Simulation summary

Compound	Symmetry	Case	Method	Result
ScGa3Al2N6	Cm, No. 8	under uniaxial strain of +1.5% in the [100] direction	DFT-PBE	strain energy Es 1.780 meV atom⁻¹; uniaxial tensile stress (negative in compression) 3.296 GPa
In7P5As2	R3m, No. 160	under uniaxial strain of +1.2% in the [0001] direction	GFN1-xTB (tight binding)	strain energy Es 0.933 meV atom⁻¹; uniaxial tensile stress (negative in compression) 0.943 GPa
α-Fe2O3	R-3c	+1.5% biaxial strain in the (0001) plane	rigid-ion Morse (force field)	strain energy Es 5.261 meV atom⁻¹; average in-plane stress (σxx + σyy)/2 (tensile > 0) 5.834 GPa
Hf4S7Se	P3m1, No. 156	(0001) plane strained biaxially by -1.5%	MACE-MPA-0+D3(BJ) (machine-learned potential)	strain energy Es 5.582 meV atom⁻¹; average in-plane stress (σxx + σyy)/2 (tensile > 0) -2.803 GPa